Simulation summary

KTlCu2Cl4 [I222, #23] / r²SCAN / hole mass (harmonic mean over directions): 1.653 m_e